Calculated properties

Crystal; Space group; Theory; Enthalpy of formation [eV/atom]
CoRh4Zn2Ge; P4/mmm; r2SCAN; -0.39